When a free-standing 0.66 nm thick (112) film of NbP [I41md] (6 atomic layers, unlike faces with the top one Nb-terminated) is calculated with PBEsol on rescaled r2SCAN geometries (remark: not checked against measurements), the energy ΔE above the bulk crystalline phase (T = 0 K) is 0.720 eV atom⁻¹ and the excess energy per unit nominal surface area at 0 K is 2.40 J/m2.